{"compound": "Ru(acac)3 adsorbed on Ru(0001), with a quarter layer of O in hcp hollows (2×2)", "system": "0.57 intact molecules per nm²", "method": "vdW-DF2", "remark": "partly dissociated, with a bond stretched by over 18%", "shortest interfacial Ru-O bond, adsorbate Ru to substrate O [Å]": 2.05}